Calculated properties

1. gas-phase oxidative addition of SiH₂Cl₂ to the N,N'-dimethylacetamidinate complex Rh(Me-amd)(CO)₂, forming Rh(Me-amd)(SiH₂Cl)Cl(CO)₂, Me-amd: N,N'-dimethylacetamidinate: ωB97X-D3(BJ) (remark: the path may end in a higher isomer of the product) Hirshfeld charge of the rhodium atom in the product 0.33 e